DFT results

| crystal | symmetry | system | theory | remark | net magnetization [μB/atom] |
|---|---|---|---|---|---|
| CrPt4NiP | P4/mmm | - | PBEsol | - | 0.4 |
| La<sub>2</sub>NiO<sub>4</sub> (lanthanum nickel oxide) | I4/mmm, tetragonal | +4.5% uniaxial strain along [001] | PBEsol+SOC | not the ground state | 0.1 |
| PdF2-type nickel(II) fluoride | Pa-3, cubic | spins up-up-down-down | PBEsol+SOC | - | 0.0 |
| intermetallic Ni<sub>3</sub>Cd | I4/mmm, tetragonal | - | PBEsol | - | 0.2 |
| La<sub>2</sub>NiZrO<sub>6</sub> (lanthanum nickel zirconium oxide) | R-3, rhombohedral | on the lattice of La2NiTiO6 | HSE06 | - | 0.2 |
| Br1 La1 Ni1 O6 | P312, trigonal | spins up-up-down | PBEsol | - | 0.1 |
| Pt5NiZn4 | P4/mmm | - | r2SCAN | - | 0.1 |
| intermetallic HfTiZr<sub>4</sub>In<sub>4</sub> | P4/m, tetragonal | - | r2SCAN+SOC | - | 0.4 |
| dicalcium ruthenate | Cmce, orthorhombic | - | PBEsol | - | 0.2 |
| TiMn<sub>2</sub>Se<sub>6</sub> (titanium manganese selenide) | P-3m1, trigonal | on the lattice of TiMn2S6 | mBEEF | - | 0.6 |
| Sr2MnZnO2SeS | P3m1 | - | r2SCAN | - | 0.6 |
| BaEuCu2Se2F2 | P4mm | +2% biaxial strain in the (001) plane | PBEsol | - | 0.9 |